At the rSCAN level, a neutral Ni vacancy (5-fold site) in tetragonal Ni4GeSi (P4mm) (24-atom cell) shows a density of states within about 0.4 eV of the Fermi level of 0.305 states/eV per atom.
According to DFT (PBEsol), Fe substituting for Ta (14-fold site) in Ta2Se (P4/nmm) (1 in 16) has a density of states within about 0.4 eV of the Fermi level of 0.634 states/eV per atom, a spin polarisation near the Fermi level of 2.08 %, a net spin moment of the cell of 2.857 μB and a largest spin moment on one atom of 2.447 μB.
At the AM05 level, Mo3Al8 (C2/m) shows a density of states within about 0.4 eV of the Fermi level of 0.200 states/eV per atom.
According to DFT (r2SCAN), MnRuP4 (P2/m) has a density of states within about 0.4 eV of the Fermi level of 0.266 states/eV per atom, a spin polarisation near the Fermi level of -81.57 % and a largest spin moment on one atom of 1.244 μB.
At the DFT (r2SCAN) level, neutral interstitial O in rhombohedral Hf3Rh4In (R-3m) (32-atom cell) shows a density of states within about 0.4 eV of the Fermi level of 0.587 states/eV per atom.
At the SOGGA level, a neutral Zn vacancy in tetragonal La2Pd5Zn2 (P4/mmm) (36-atom cell) shows a density of states within about 0.4 eV of the Fermi level of 0.444 states/eV per atom.
According to hybrid DFT (HSE06), a neutral W-on-Nb antisite in cubic Nb3W5 (Im-3m) (32-atom cell) has a density of states within about 0.4 eV of the Fermi level of 0.398 states/eV per atom.
According to AM05, neutral interstitial C in rhombohedral ZrNb2N3 (R32) (48-atom cell) has a density of states within about 0.4 eV of the Fermi level of 0.328 states/eV per atom.
According to BLYP, orthorhombic WMoC (Pca2_1) has a density of states within about 0.4 eV of the Fermi level of 0.542 states/eV per atom.
According to DFT (PBEsol), FeGa2Se4 (I-42m) has a density of states within about 0.4 eV of the Fermi level of 0.382 states/eV per atom, a spin polarisation near the Fermi level of -83.45 % and a largest spin moment on one atom of 3.164 μB.
At the DFT (PBEsol) level, tetragonal Ag2MnSnS4 (I-42m) shows a density of states within about 0.4 eV of the Fermi level of 0.152 states/eV per atom, a spin polarisation near the Fermi level of 47.37 % and a largest spin moment on one atom of 4.034 μB.
According to optB88-vdW, a neutral native Pt interstitial in trigonal HfPt4Se10 (P-3m1) (45-atom cell) has a density of states within about 0.4 eV of the Fermi level of 0.202 states/eV per atom.
According to optB86b-vdW, Zr replacing Ca in orthorhombic CaAg2 (Imma) (1 in 8) has a density of states within about 0.4 eV of the Fermi level of 0.541 states/eV per atom.
At the r²SCAN+SOC level, W replacing In in NaCl-type indium(II) telluride (1 in 16) shows a density of states within about 0.4 eV of the Fermi level of 0.407 states/eV per atom.
According to HISS, a neutral Ge interstitial in CoNi6Ge4 (P3m1) (33-atom cell) (remark: doubtful: the average over energy may be far from the value at the Fermi level itself, and can even change the other way) has a density of states within about 0.4 eV of the Fermi level of 0.314 states/eV per atom.
At the DFT (PBEsol) level, neutral interstitial He in rhombohedral Y8PTe4Se3 (R-3m) (32-atom cell) shows a density of states within about 0.4 eV of the Fermi level of 0.410 states/eV per atom.
According to DFT (r2SCAN), a neutral N interstitial in BaLaSb (I4/mmm) (30-atom cell) has a density of states within about 0.4 eV of the Fermi level of 0.991 states/eV per atom.
At the r²SCAN+rVV10 level, Zn replacing Nb in 1T-niobium(IV) sulfide (P-3m1) (1 in 9) shows a density of states within about 0.4 eV of the Fermi level of 0.425 states/eV per atom.
According to DFT (PBEsol), C substituting for N (site 1 of 6) in Ga2B5N6P (R3m) (16.7% C) has a density of states within about 0.4 eV of the Fermi level of 0.116 states/eV per atom.
According to DFT (LDA), Bi substituting for Pb (site 1 of 2) in Pb2ZrNbO6 (R3m) (1 in 8) (remark: doubtful: a missing or small moment may come from starting with too little spin, or none) has a density of states within about 0.4 eV of the Fermi level of 0.171 states/eV per atom.
According to DFT (r2SCAN), Si replacing Ge in rhombohedral Mg2Cu3Ge (R-3m) (1 in 4) has a density of states within about 0.4 eV of the Fermi level of 0.245 states/eV per atom.
According to hybrid DFT (HSE06), hexagonal LaZrNi4Ga2 (P-6m2) has a density of states within about 0.4 eV of the Fermi level of 0.523 states/eV per atom.
At the mBEEF level, a neutral Pd vacancy (site 2 of 5) in YTi3Pd12 (P4/mmm) (32-atom cell) shows a density of states within about 0.4 eV of the Fermi level of 0.224 states/eV per atom.
According to hybrid DFT (HSE06), Bi replacing W (next to 1 C and 5 N) in monoclinic NbW3CN3 (Cm) (1 in 9) has a density of states within about 0.4 eV of the Fermi level of 0.236 states/eV per atom.